{"formula": "Al2SiTe", "sg": "I-42d", "case": "(110) surface, 6.3 Å film", "xc": "PBEsol", "remark": "doubtful", "workfunction [eV]": 5.03}
{"formula": "RhFeTa₄", "case": "film with its surfaces parallel to the (101) planes, ≈8 Å thick, Fe → Ru substitution at the outermost Fe sites", "xc": "r2SCAN", "workfunction [eV]": 4.52}
{"formula": "(001) AlIn₂ surface", "sg": "C2/c", "case": "8.9 Å thin film", "xc": "PBEsol+D3(BJ)", "workfunction [eV]": 3.97}
{"formula": "(010) AlAg₂ surface", "sg": "P2₁/m", "case": "10.4 Å thin film", "xc": "r2SCAN", "workfunction [eV]": 4.11}
{"formula": "(001) RhCa₂N₂ surface", "sg": "I4/mmm", "case": "6.1 Å thin film", "xc": "v2-sregTM", "workfunction [eV]": 2.52}
{"formula": "(010) SrSb₂ surface", "sg": "P2₁/m", "case": "8.7 Å thin film", "xc": "HSE06", "workfunction [eV]": 3.45}
{"formula": "Fe₄Ge", "case": "film with its surfaces parallel to the (110) planes, ≈9 Å thick, Fe → Os substitution at the outermost Fe sites", "xc": "PBEsol", "workfunction [eV]": 5.07}
{"formula": "(110) In₂ZnLa₃ surface", "sg": "P4/mmm", "case": "10.6 Å thin film", "xc": "r2SCAN", "workfunction [eV]": 2.93}
{"formula": "AlPd", "case": "film with its surfaces parallel to the (110) planes, ≈10 Å thick, Al → In substitution at the outermost Al sites", "xc": "BLYP", "workfunction [eV]": 3.89}
{"formula": "CuTiHf", "case": "film with its surfaces parallel to the (110) planes, ≈11 Å thick, Cu → Pd substitution at the outermost Cu sites", "xc": "r2SCAN", "remark": "doubtful", "workfunction [eV]": 4.09}
{"formula": "(001) Bi₂NiO₆ surface", "sg": "P4₂/mnm", "case": "19.5 Å thin film", "xc": "LDA", "workfunction [eV]": 5.35}
{"formula": "(110) Zn₃YCa₂ surface", "sg": "P4/mmm", "case": "5.0 Å thin film", "xc": "PBEsol", "workfunction [eV]": 3.10}
{"formula": "(010) GaTi₂Si₃ surface", "sg": "Amm2", "case": "3.6 Å thin film", "xc": "r2SCAN", "workfunction [eV]": 4.65}
{"formula": "(110) Ga₂IrSc surface", "sg": "Cmcm", "case": "3.8 Å thin film", "xc": "HSE06", "workfunction [eV]": 3.90}
{"formula": "(100) CrNa₂KO₄ surface", "sg": "I-42m", "case": "11.5 Å thin film", "xc": "PBEsol", "workfunction [eV]": 3.33}
{"formula": "ZrTiSb2", "sg": "P21", "case": "(100) surface, 11.0 Å film", "xc": "HSE06", "workfunction [eV]": 4.08}